monoclinic Ba₃Er₂Cu₂PtO₁₀ (001) in C2/m, monoclinic, a half-occupied layer of O termination above BaO, from the bulk band edges; r2SCAN (remark: 4f levels left out); electron affinity χ 3.61 eV
tetragonal Ag₂InAlSe₄ in I4̄, tetragonal, Mg on the In site, at the allowed chemical potentials that minimize its formation energy; r²SCAN+rVV10 with HSE06 band edges; formation energy at the VBM for charge state 0 1.05 eV; formation energy at the VBM for charge state -1 1.14 eV
orthorhombic HZO (HfZrO₄) in Cmmm, orthorhombic, interstitial Zr; HSE06 (remark: further charges may be stable); (3−/4−) transition level above the valence band 5.09 eV; (3−/4−) transition level below the conduction band 0.22 eV
B2 ErAu (110), ErAu termination above ErAu; r2SCAN; work function φ 3.45 eV
delafossite CuRhO₂ (011̄5), a half-occupied layer of RhO₂ termination above Cu; r2SCAN; E − E_VBM of occupied surface states 0.59 eV; depth of empty surface states below the conduction band minimum 0.29 eV; mean of the two principal surface stresses (tension positive) 0.8 N/m
triclinic GaAl₃O₆ (100) in P1̄, triclinic, 2 O termination above 2 Al, from the bulk band edges; r2SCAN; electron affinity χ 3.70 eV
wolframite-type magnesium tungstate in P2/c, monoclinic, W-site vacancy; HSE06; (3−/6−) transition level above the valence band 3.99 eV; (3−/6−) transition level below the conduction band 0.85 eV
low quartz (silica), complex formed by S on the O site and an O-site vacancy; r2SCAN (remark: S_O–v_O(+2) has rearranged away from the named sites; S_O–v_O(+2) may not be converged); complex binding energy (S_O⁰ + V_O²⁺ -> (S_O-V_O)²⁺, isolated defects minus complex) 0.81 eV
monoclinic barium orthogermanate (Ba₂GeO₄) in P2₁/c, monoclinic, F on the O site, Wyckoff position 4e (0.3, 0.51, 0.07), at the chemical potential limit most favorable to the defect; r²SCAN with HSE06 band edges; formation energy at the VBM for charge state +1 -2.13 eV; formation energy at the VBM for charge state 0 2.08 eV; formation energy at the VBM for charge state -1 5.50 eV
brannerite-type cadmium metavanadate, vanadium-site vacancy, at the allowed chemical potentials that minimize its formation energy; r²SCAN with HSE06 band edges; formation energy at the VBM for charge state +1 4.87 eV; formation energy at the VBM for charge state 0 5.75 eV; formation energy at the VBM for charge state -1 7.07 eV; formation energy at the VBM for charge state -2 9.52 eV; formation energy at the VBM for charge state -4 15.78 eV; formation energy at the VBM for charge state -5 18.35 eV
Rb4Mg3H10 in Cmce, Sr on Rb's site, site 8f at 0 0.04 0.36, in equilibrium with the phases into which the crystal would decompose; r²SCAN with HSE06 band edges (remark: further charges may be stable); defect formation energy E^f for a mid-gap Fermi level -0.25 eV
cubic IrSn₂ (110) in Fm3̄m, cubic, IrSn₂ termination above IrSn₂; r2SCAN; work function φ 4.62 eV
cubic FeRh₂S₄ (111) in Fd3̄m, cubic, Fe termination above 3 S, from the bulk band edges; r2SCAN; E_vac − E_VBM 6.11 eV
4H-silicon carbide, complex formed by P on the C site and P on the Si site; HSE06; total spin moment for q = +2 0 μ_B; total spin moment for q = 0 0 μ_B
Ba4Hf3O10 in I4/mmm, Ba vacancy, site 4e at 0 0 0.3; r²SCAN with HSE06 band edges (remark: further charges may be stable); no. of unpaired e⁻ (charge +2) 0.00; no. of unpaired e⁻ (charge -1) 1; no. of unpaired e⁻ (charge -2) 0.00
β-gallium oxide, complex formed by C on the O site and F on the O site; HSE06 (remark: the host may rearrange around C_O–F_O(+3)); total spin moment for q = +3 0 μ_B
tetragonal Ba₃ZnON₂ in P4/mmm, tetragonal, Ba-site vacancy, Wyckoff position 1a at (0, 0, 0), chemical potentials most favourable to the defect; r²SCAN with HSE06 band edges; formation energy at the VBM for charge state 0 3.98 eV; formation energy at the VBM for charge state -1 3.99 eV; formation energy at the VBM for charge state -2 4.00 eV
α-germanium telluride, La on the Ge site; DD-RSH-CAM (remark: further charges may be stable); (+/0) donor level above the valence band 0.56 eV; (+/0) donor level below the conduction band 0.00 eV
orthorhombic Sr₂ZnP₂ in Cmc2₁, orthorhombic, H interstitial, at the allowed chemical potentials that minimize its formation energy; r²SCAN+rVV10 with HSE06 band edges; formation energy at the VBM for charge state +1 0.45 eV; formation energy at the VBM for charge state -1 2.02 eV
monoclinic calcium metavanadate (CaV₂O₆) in C2/m, monoclinic, N on the O site, Wyck. 4i, x/a = 0.25, y/b = 0, z/c = 0.4; r²SCAN with HSE06 band edges (remark: further charges may be stable); zero-phonon line for hole capture in charge state -1 2.28 eV; Franck–Condon shift for hole capture at charge -1 0.86 eV; average phonon energy for hole capture in charge state -1 65 meV; lower limit of the Huang-Rhys parameter for hole capture at q = -1 13.2; classical barrier for nonradiative hole capture in charge state -1 0.60 eV; vertical emission energy for radiative hole capture by the -1 state 1.43 eV
tetragonal Mn₅SiB₂ (110) in I4/mcm, tetragonal, 2 Mn termination above Mn₂Si₂ and, on the other side, B termination above Mn₄B₂; r2SCAN; mean surface energy γ 2.59 J/m²; directionally averaged mean tensile surface stress f 0.7 N/m
monoclinic Ta₂MoO₆ in C2/m, monoclinic; r2SCAN; net spin moment 0.00 μB per atom
zinc-blende SiGe in F4̄3m, cubic, complex formed by B on the Ge site and Ga on the Si site, ordered alloy; r2SCAN; complex binding energy (B_Ge⁻ + Ga_Si⁻ -> (B_Ge-Ga_Si)²⁻, isolated defects minus complex) -0.36 eV
diamond cubic Si in Fd-3m, As on Si's site next to interstitial N; HSE06; (2+/0) transition level above the valence band 0.16 eV; (2+/0) transition level below the conduction band 0.98 eV
monoclinic GeSb₄S₇ in P2₁/m, monoclinic, S-on-Ge antisite; DD-RSH-CAM (remark: further charges may be stable); (2+/0) transition level above the valence band 0.37 eV; (2+/0) transition level below the conduction band 1.24 eV
cubic Mg₃ZnO₄ in P4̄3m, cubic, H interstitial; DD-RSH-CAM; (+/−) transition level above the valence band 5.42 eV; (+/−) transition level below the conduction band 1.07 eV
rhombohedral Sc₆IrO₁₂ (101̄1) in R3̄, rhombohedral, 2 O termination above Sc; r2SCAN; specific surface energy 1.48 J/m²
CaMn₀.₅Ti₀.₅O₃ in Pnma, orthorhombic, randomly mixed alloy; r²SCAN+U; E_mix -4.6 meV atom⁻¹; solid-solution interaction parameter W -0.091 eV per shared site; net spin moment ms 0.00 μB per atom; D_calc 4.31 g/cc; relative volume deviation from Vegard's law 0.1 %
Zn2TeS in Cm, (11-3) surface, ending in Zn2TeS over Zn2TeS, from the bulk band edges; r2SCAN; E_vac − E_VBM 5.44 eV
rhombohedral Sr₁₄Al₈Ge₃ (101̄1) in R3̄, rhombohedral, a half-occupied layer of Sr termination above Sr, from the bulk band edges; HSE06; electron affinity χ 2.69 eV
aluminum arsenide (AlAs), complex formed by C on the As site and the H interstitial; HSE06; metastable (0/−) acceptor level above the valence band 2.03 eV; metastable (0/−) acceptor level below the conduction band 0.06 eV; metastable (−/2−) double acceptor level above the valence band 1.28 eV; metastable (−/2−) double acceptor level below the conduction band 0.81 eV
tetragonal La₂Pd₄GaSi₃ (112) in P4̄m2, tetragonal, PdSi termination above La₂Pd₂GaSi; r2SCAN; work function φ 3.72 eV